Simulation summary

compound; symmetry; method; remark; formation energy [eV per atom]
MnRuBi3; Cmmm; MACE-MPA-0 (machine-learned potential); -; 0.02
LaPdCuZn; R3m; mBEEF; doubtful: it includes the strain energy of another functional's geometry; -0.55
MgHg5Se6; R32; SevenNet-l3i5 (machine-learned potential); -; -0.29
Pb3BeS4; P4/mmm; optB88-vdW; doubtful: it includes the strain energy of another functional's geometry; -0.56
C18H10F2N2Se4; P-1; rVV10; -; -0.09
Nb2Fe3Co; P63/mmc; r²SCAN; doubtful: it includes the strain energy of another functional's geometry; 0.03
Ta4Pt5; I4/mmm; PBEsol; -; -0.52
TaCo2Al5; I4/mmm; LDA; -; -0.49
Mg2GeSiN4; I-42m; PET-OMat-S (machine-learned potential); -; -0.82
Fe4CoGe2; R-3m; r²SCAN; doubtful: it includes the strain energy of another functional's geometry; 0.00
Cd5HgSe3Te3; P3m1; HSE06; doubtful: it includes the strain energy of another functional's geometry; -0.58
ScTaAu8; P4/m; MACE-MPA-0 (machine-learned potential); -; -0.26